Within DD-PBE0, F at an interstitial site in amorphous In-Ga-Zn oxide (In:Ga:Zn = 5:1:6 at. ratio) (at a site where it rests at charge -1 as a fluoride ion, with F bonded to Ga at 2.02 Å, In at 2.32 Å, Zn at 2.46 Å, Fermi level at the conduction band minimum, against ½F2) (remark: a learned potential made the glass; not checked against measurements; one site in one model; includes a lasting rearrangement of the glass) is found to have a formation energy (charge -1) of -3.45 eV.
Within ωB97X-D3(BJ), the gas-phase reaction MoH2Cp2 + SiH3NHSiH3 → MoH(N(SiH3)2)Cp2 + H2 (second reactant: a molecular model of an imide bridge; surface modeled: silicon nitride) is found to have an activation entropy at 298 K and 1 bar (from separated reactants, singlet path) of -180.5 J/(mol K) and a zero-point contribution to the activation enthalpy (from separated reactants, singlet path) of -8.2 kJ/mol.
a free pair of neutral phosphorus and chromium atoms (lowest state found, E(AB) − E(A) − E(B)) was studied in scalar-relativistic r2SCAN (remark: not checked against measurements), where its interaction energy (0.2 Å apart) equals 6985.2 eV, its interaction energy (0.25 Å apart) equals 4475.2 eV, its interaction energy (0.3 Å apart) equals 2965.3 eV, its interaction energy (0.35 Å apart) equals 2010.1 eV, its interaction energy (0.4 Å apart) equals 1411.4 eV and its interaction energy (0.45 Å apart) equals 1023.9 eV.
Within LDA, Mg-doped rutile TiO2 with 1 Mg replacing Ti and 2 interstitial H per 16 formula units (lowest arrangement found, stress-free, space group P-1, the ideal rutile cell's axes a ≤ b, single domain at 0 K and fixed strain) (remark: the same calculation in r2SCAN+rVV10 missed its lab check; the rutile cell can't hold a distortion that may lower it; functionals disagree over twofold along one direction; functionals disagree on whether it's polar; undoped rutile TiO2 comes out much too soft) is found to have a lowest principal static permittivity of 84.8, a middle principal static permittivity of 113 and a highest principal static permittivity of 215.
rock salt GaN with Lu on 8.33% of the cation sites (stress-free, one quasi-random Ga44Lu4N48 cell) was studied in HSE06 on r2SCAN+rVV10 geometries (remark: the same calculation in r2SCAN+rVV10 missed its lab check), where its energy relative to the wurtzite phase equals 813.2 meV per formula unit.
Within r2SCAN+rVV10, a self-standing CeO2(110) film of 12 cationic layers derived from the bulk Fm-3m fluorite structure (pristine surface) (remark: not checked against measurements; the k-mesh can miss a band edge) is found to have an ionisation energy (mean of both faces) of 5.09 eV, an electron affinity (mean of both faces) of 3.31 eV and a calculated band gap (counting any surface states) of 1.78 eV.
Pca2₁ HfO2 ((011) film under -1% biaxial strain, lowest of the unconstrained polarization-reversal paths found, 32 f.u. reversed) was studied in r2SCAN+rVV10, where its volume per cation site (at the transition state) equals 33.19 Å³ and its calculated band gap (at the transition state) equals 5.05 eV.
Within PBE0-D3(BJ)/SMD//B3LYP-D4, the aqueous cleavage of the Si-Ge bond of SiH2(GeH3)-GeH3 (a cluster model of SiGe) by water (3 further explicit waters, in pure water, associative path) (remark: this method missed its lab check; in ωB97M-V/SMD it lies below a neighboring minimum, so is no barrier from that side) is found to have a Gibbs energy of the first transition state relative to the separated reactants (Si-O forms and 2 H transfers, 25 °C) of 103.0 kJ/mol.